Computed values

Compound	Space group	System	Functional	Result
Mg2Hg2STe3	Pmm2	-	DFT-PBEsol	formation energy per atom -0.53 eV/atom
BiSb3SeTe5	R3m	Se-site N (NSe), 1 of 4 replaced	r²SCAN+D4	calculated largest energy gap near the Fermi level 0.531 eV; calculated occupied-unoccupied gap 0.000 eV
dicobalt carbide (100)	Pnnm	film thickness 8.6 Å	DFT (LDA)	magnetic moment 0.23 μB/atom
lithium metal	-	film with its surfaces parallel to the (110) planes, around 7 angstroms thick, outermost lithium swapped out for silver	DFT-PBE	average nearest-neighbor distance 2.644 Å; thickness t measured between outermost atomic centres 4.018 Å; substituent–host NN distance in the slab 2.644 Å